r²SCAN gives an extra Ti atom in amorphous LaAlO3 (charge +1, Fermi level at mid-gap, mean over cells' lowest sites) (remark: not checked against measurements; a learned potential made the glass; charge or spin leaves the guest in some cells) a solution energy relative to bulk Ti of -0.38 eV and an E$_{sol}$ vs. isolated Ti atom of -5.03 eV. binary-encounter-Bethe (BEB) theory on Hartree-Fock orbitals with an ωB97M-V threshold predicts that gaseous MoCl5(thf) (name: pentachloro(tetrahydrofuran)molybdenum) (remark: not checked against measurements; its ionization threshold is unsure) has a Maxwellian-averaged ionization rate coefficient at an electron temperature of 2 eV of 4.4e-16 m³/s, a Maxwellian-averaged ionization rate coefficient at an electron temperature of 3 eV of 4.3e-15 m³/s, a Maxwellian-averaged ionization rate coefficient at an electron temperature of 5 eV of 3.3e-14 m³/s and a Maxwellian-averaged ionization rate coefficient at an electron temperature of 10 eV of 1.9e-13 m³/s. DD-r2SCAN gives a C$_{i}$ center in m-ZrO$_2$ (M$_{tot}$ = 1 μ_B at q = -3, M$_{tot}$ = 0 μ_B at q = -4, metastable state at q = -4) (remark: one charge is never the lowest (negative U); the same atoms are lower as another defect) a ΔQ in the one-dimensional configuration coordinate diagram (-3/-4) of 5.73 amu^½ Å and a largest atomic displacement between the -3 and -4 charge states of 0.46 angstrom. r2SCAN with HSE06 band edges gives an Er$_{Al}$ center in zinc-blende AlP (Δμ$_i$ = 0 for all elements, relative to the elemental phases) (remark: the guest's 4f shell is frozen; not checked against measurements) a midgap formation energy of 0.01 eV and a stable charge state q at midgap E$_F$ of 0.00 e. r2SCAN+rVV10 predicts that one N2 molecule in TiO$_2$ in non-crystalline form (bottleneck of one cell, d(center–nearest atom) = 1.57 Å in the unperturbed host, guest–host d$_{min}$ = 2.17 Å for N···O) (remark: a learned potential made the glass; bonds of the glass change; the gas only turns or shifts at the saddle; the barrier is only a lower bound for its path; a lower path may be missing) has a length of the jump through the saddle point of 0.3 angstrom, a max. net displacement of a matrix atom in the diffusion jump of 0.2 angstrom, an E$_m$ of that single hop from its higher-energy site (coarser settings) of 0.46 eV and an activation energy for that single hop out of the deeper well (coarser computational settings) of 0.71 eV. PBE0-D3(BJ)/SMD//B3LYP-D4 predicts that the aqueous oxidation of the Si-Ge bond of SiH2(GeH3)-GeH3 (a cluster model of SiGe) by Br2 (3 further explicit waters, etchant at 1 mol/L, one-step oxidation) (remark: this method missed its lab check; ωB97M-V's barriers for Ge and SiGe are far above those from measured etch rates) has an effective activation Gibbs energy at 25 °C (maximum rise above the lowest preceding minimum, reactants included) of 72.7 kJ mol⁻¹ and a lg(k/s⁻¹) per bond from Eyring theory at 25 °C and c(etchant) = 1 mol/L of 0.1. LAK ΔSCF on r2SCAN geometries predicts that a Ti atom (bonded to 1 O at 2.01 Å and 6 N at 2.17 to 2.24 Å; bonded to the added O; 2.5 Å into the electrode from the electrode's outer plane that the polarization points away from) at interstitial O (2.6 Å into the electrode from the electrode's outer plane that the polarization points towards) in a stack of TiN(111)/orthorhombic Hf$_{0.5}$Zr$_{0.5}$O$_2$/TiN(111) stack (remark: atoms' shifts narrowly missed their lab check; one small model of the interface; a lower structure may be missing; the stack's own moments are left out) has a Ti 2p3/2 core-electron binding energy (CEBE) from the Fermi level, with one-line calibration to experiment of 455.34 eV and a Ti 2p core-level shift relative to the mean binding energy inside the defect-free electrode of 0.35 eV. G0W0@ωB97X-D3(BJ)//ωB97X-D3(BJ) gives gaseous BF(NH2)2 (name: diaminofluoroborane) an E$_B$ of occupied level 7 (numbered from the HOMO, degenerate levels grouped) of 17.8 eV and an E$_B$ of occupied level 8 (numbered from the HOMO, degenerate levels grouped) of 18.8 eV. B2GP-PLYP-D3(BJ)//ωB97X-D3(BJ) gives the gas-phase dissociative electron attachment e⁻ + NiMe2(cod) → NiMe2⁻ + cod (cod: 1,5-cyclooctadiene) (remark: not checked against measurements; spin-contaminated) a thermochemical threshold at 0 K of 0.62 eV. HSE06-D3(BJ)//r2SCAN+rVV10 gives the reaction O-H* + SiMe2Cl2 → O-SiMe2Cl* + HCl (first ligand exchange) on α-cristobalite SiO2(101) with 4.9 single silanols per nm² (1.63 nm² cell) (remark: r2SCAN+rVV10 missed its lab check on barriers) a transition-state energy above the adsorbed reactants of 0.96 eV, a ΔE$_{TS}$ (vs. separated reactants) of 0.32 eV, a reverse activation barrier E$_a$,r with respect to the adsorbed products of 0.99 eV and an overall barrier E$_b$ (biggest climb from any state to a downstream state, up to and including desorption) of 0.96 eV. ωB97M-V/SMD//B3LYP-D4 gives the aqueous cleavage of the Si-N bond of Si(NH2)2(OH)-N(SiH3)2 (a cluster model of silicon nitride) by OH⁻ with N(CH3)4⁺ (3 further explicit waters, etchant at 1 mol/L, its parts already together, an alternative to the lowest path found, associative path) (remark: this method missed its lab check; ωB97M-V's Si-N barriers are far below those from measured etch rates) an effective activation Gibbs energy at 25 °C (maximum rise above the lowest preceding minimum, reactants included) of 65.8 kJ mol⁻¹. r²SCAN gives Ti on Al's site in rhombohedral LaAlO3 in R-3c (in its lowest form at each charge) (remark: rough, as the host's stress is far from linear; not checked against measurements) an algebraically smallest eigenvalue of P$_{ij}$, the elastic dipole tensor, in the +1 charge state with E$_F$ at the valence-band edge (positive if the crystal expands) of 6.6 eV, an intermediate principal value of the elastic dipole tensor (positive = expansive) for charge state +1, Fermi level at the VBM of 7.3 eV and a largest principal value of the elastic dipole tensor in charge state +1 with the Fermi level at the VBM (positive for lattice expansion) of 7.3 eV. ωB97M-V/SMD//B3LYP-D4 gives HF$_2$⁻ attack on SiH(OH)$_2$-H in water leading to Si–H cleavage (associative attack at 1 molar etchant, with 3 more water molecules included explicitly) (remark: this method missed its lab check) a gas-phase electronic term ΔE‡_gas of the Gibbs energy of activation at 25 °C of -63.1 kJ mol⁻¹, a ΔΔG‡_solv (continuum model, 25 °C) of 62.1 kJ mol⁻¹, a ΔZPVE term in ΔG‡ (25 °C) of 5.0 kJ mol⁻¹, a thermal enthalpy term in the activation free energy at 25 °C of -1.2 kJ mol⁻¹ and an entropy correction (-TΔS) to the Gibbs activation energy at 25 °C of 50.6 kJ mol⁻¹. r2SCAN ΔSCF on HSE06 geometries predicts that an O atom (bonded to 1 Ga at 1.82 Å, 1 Zn at 1.98 Å and 1 In at 2.05 Å; 2.1 Å from the defect's centre; 1.8 Å into the amorphous InGaZnO4 from the interface) at a Ga vacancy with added H (charge -2; 1.1 Å into the amorphous InGaZnO4 from the interface) in a stack of a-SiO$_2$-coated a-InGaZnO$_4$ (model structure 2) (remark: atoms' shifts narrowly missed their lab check; one small model of the interface; includes a wider rearrangement of the stack; atoms move off their sites) has a defect-induced shift in the O 1s binding energy of the same atom of -1.56 eV. r2SCAN-D4/SMD//B3LYP-D4 with no outer waters gives the aqueous conversion of [Hg(C2O4)2(H2O)2]²⁻ (distorted square pyramidal, singlet, ligand bound by 3 carboxyl O) to [Hg(C2O4)2]²⁻ (tetrahedral, singlet, ligand bound by 4 carboxyl O) (balanced by liquid water; ligand, in any protonation state: oxalate) (remark: not checked against measurements) a change in standard Gibbs free energy at 25 °C of -7.5 kJ mol⁻¹. r2SCAN+rVV10 with HSE06 band edges predicts that an Ar$_{i}$ center in hexagonal CdSe (Δμ$_i$ = 0 for all elements, relative to the elemental phases) (remark: a lower state may be missing; not checked against measurements) has a midgap formation energy of 1.66 eV and a stable charge state q at midgap E$_F$ of 0.00 e.